Computed values

[DFT-r2SCAN] O transport along the coincidence interface of Ir(111) with TaN(0001) of WC type, Ta-terminated, surface cell ratio 16:13, misorientation 13.9°, ε1 = 2.7% and ε2 = 2.7% in TaN (remark: this method missed its lab check; an idealized interface): migration barrier of the interstitial O (along [-101]) = 2.82 eV, migration barrier of the interstitial O (along [1-21]) = 2.82 eV